At the r²SCAN level, Ni on La's site in hexagonal La2O3 (P-3m1) (net spin 4 μB at charge +1 and 3 μB at charge 0) (remark: the same atoms are lower as another defect; from an extrapolated curve; such values missed their lab check) shows a relaxation energy (charge +1, from the geometry of charge 0) of 0.53 eV and a Huang Rhys factor (charge +1, from the geometry of charge 0) of 15.